W3Zr2Si4 in C2/m | DFT-r2SCAN | mean distance from Zr to its 10 nearest neighbours: 2.828 Å